Simulation summary

r2SCAN+rVV10 gives the Ti-terminated Mn5Si3-type Ti5Si3(0001)/Au(111) interface (remark: this method failed its lab check) a reversible work per unit area to separate the interface into two free surfaces of 3.44 J m⁻² and an equilibrium contact angle of 0 deg.